Computed values

formula; space group; case; theory; remark; result; measured
Zn4InAlO7; P63/mmc; -0.8% uniaxial strain along [1-100]; r²SCAN; -; effective mass of electrons 0.26 m0; -
PbGeTe₆; #123; +1.6% biaxial strain in the (110) plane; r²SCAN; -; "unit-cell parameter a 6.306 Å; unit cell dimension c 6.467 Å; crystal density 6.755 g/cm^3; mean NN distance 3.153 Å; minimum first-shell distance around Te 3.153 Å; longest Te–X distance (X = first-shell neighbor) 3.234 Å"; -
Co₂GaGe; #225; -; PBEsol+SOC; -; "density of states N(E) averaged over approximately E_F ± 0.2 eV 0.412 states/eV per atom; largest on-site spin moment 0.614 μ_B; magnitude of the largest atomic orbital magnetic moment 0.026 μ_B"; -
SnTe3; Cmcm; -; BEEF-vdW; -; E_f -0.07 eV atom⁻¹; -
HfZr4N5; I4/mmm; +1.2% biaxial strain in the (001) plane; r²SCAN; -; "unit-cell parameter a 3.268 Å; unit cell dimension c 22.78 Å; crystal density 8.372 g/cm^3; mean NN distance 2.266 Å; minimum first-shell distance around N 2.232 Å; longest N–X distance (X = first-shell neighbor) 2.312 Å"; -
PuSi₂; #191; -; PBEsol+SOC; not the ground state; magnetic moment 1.49 μ_B/atom; -
Ca₄Sn₂S₃O₅; #6; -1% biaxial strain in the (001) plane; LAK; -; computed bandgap energy 1.53 eV; -
Ni; -; +1.5% uniaxial strain along [111], other dimensions held; r²SCAN; -; magnetic moment 0.72 μ_B/atom; unstrained Ni (fcc, Fm-3m): saturation moment per atom 0.6 μB
RbLiZrF₆; #149; -; PBEsol; -; E_f -3.43 eV atom⁻¹; -
Au2CoSn; F-43m; -; r²SCAN; doubtful; relative energy vs. the P4/mmm polymorph -75.69 meV/atom; -
MgZnHfO₄; #8; -; PBEsol; -; computed minimum direct band gap 3.143 eV; -
Zr₂CoSb; #11; -; HSE06; -; lowest zone-center optical phonon frequency (negative if imaginary) 89.61 1/cm; -
PbSnTeSe; #25; -1.5% uniaxial strain along [100]; CAM-B3LYP; doubtful; computed bandgap energy 2.72 eV; -
Hf₂ZrGe₂; #127; -; r²SCAN; -; bulk modulus K 137 GPa; -
MgAuSb; F-43m; -2% biaxial strain in the (001) plane; r²SCAN; -; "density of states N(E) averaged over approximately E_F ± 0.2 eV 0.130 states/eV per atom; E_strained − E_unstrained 5.365 meV/atom; avg. in-plane stress (+ = tension) -1.874 GPa"; -
VW₃; #71; -; SevenNet-l3i5 (machine-learned potential); -; lowest zone-center optical phonon frequency (negative if imaginary) 111.8 1/cm; -
Ce₄Pt₃Au; #25; on the lattice of La4Pt3Au; PBEsol; -; "mean NN distance 2.971 Å; average distance from the Ce site to its 7 nearest neighbors 3.090 Å"; -
Mo2Re2S5TeSe2; Pm; +1% uniaxial strain along [100]; HSE06+D3(BJ); -; "density of states N(E) averaged over approximately E_F ± 0.4 eV 0.308 states/eV per atom; E_strained − E_unstrained 0.823 meV/atom; applied uniaxial stress (σ > 0 for tension) 1.496 GPa"; -
S; #148; at 1.5 GPa; LC-ωPBE; -; computed minimum direct band gap 8.530 eV; -
SrAu₂S₂; #164; -; PET-OMAD-S (machine-learned potential); without LO-TO splitting; top zone-centre optical mode 180 1/cm; -
In₂STe₂; #166; -; r²SCAN; -; density of states N(E) averaged over approximately E_F ± 0.2 eV 0.225 states/eV per atom; -
Sr₄Zn₃Si; #25; -; LDA; -; density of states N(E) averaged over approximately E_F ± 0.2 eV 0.715 states/eV per atom; -
SrCuSb; #129; on the lattice of SrCuBi; MS-B86bl; -; computed bandgap energy 0.00 eV; -
PdCo₂Pt₅Ni₂; #10; -; r²SCAN; -; E_f -0.12 eV atom⁻¹; -